DFT results

compound  space group  method  lattice constant a [Å]  lattice constant c [Å]  expt.
CeNi2Al3  P6/mmm  revTPSS  5.225  4.010  a = 5.28, c = 4.04 Å (CaCu5 type superstructure)
MnBr2 (manganese(II) bromide)  P-3m1, #164  DFT-r2SCAN  3.869  6.522  a = 3.868 Å (CdI2 type)